First-principles data

xenon (Xe) in No. 69 was studied in HSE06+BSE, where its binding energy of the lowest zero-momentum exciton equals 1.670 eV, its first bright exciton energy EX equals 5.670 eV and its real part of the complex refractive index at 589 nm with excitonic effects equals 1.539. As measured, Xe (solid, Fm-3m) has an exciton binding energy of 1 eV (Γ(3/2) exciton series, VUV absorption exciton series) and a refractive index of 1.49 (at 488 nm, 60 K).
Within DFT (PBEsol), NaLaZr2O6 in No. 123 is found to have a computed band gap of 3.12 eV.
Y4PdGa3 in No. 44 was studied in BLYP, where its computed band gap equals 0.00 eV.
Within SCAN+rVV10, Ti6RhCu in No. 139 (remark: doubtful: it includes the strain energy of another functional's geometry) is found to have a heat of formation of -0.30 eV per atom.